Simulation summary

Calculations on MgY₂Ni₉ [R3m] (-1.5% isotropic strain within the (10-10) plane) with DFT-PBEsol yield a total magnetic moment per atom of 0.12 μB/atom. Calculations on Mn₂Fe₃GaS₈ [R-3m] with MACE-MPA-0 (machine-learned potential) yield a bulk elastic modulus of 57 GPa. Calculations on NbPtS₂TeSe [P1] (P1 atomic arrangement with 80% mixed pairs) with rev-vdW-DF2 yield a formation energy per atom of -0.61 eV atom⁻¹. Calculations on Ag₄MoTe₄ [I-42m] with vdW-DF-C09 (remark: doubtful: it includes the strain energy of another functional's geometry) yield a formation energy per atom of 0.30 eV atom⁻¹.